Task: estimate the r2SCAN meta-GGA result for Ba2IrO4 in C2/c.
Answer: volume per atom 16 Å³ per atom